crystal & theory & newly formed V–O bond distance in product 1 [Å] & Mayer bond order of the new V-O bond in the first product & Hirshfeld charge of V in the first product [e] & r(H–Cl) for the bond formed in the second product [Å] & Mayer's bond order for the new hydrogen-chlorine bond in the second-listed product \\
\hline
homogeneous gas-phase protolytic reaction between VOCl3 and CH3OH producing VO(CH3O)Cl2 and HCl & ωB97X-D3(BJ) & 1.71 & 1.15 & 0.51 & 1.28 & 0.99 \\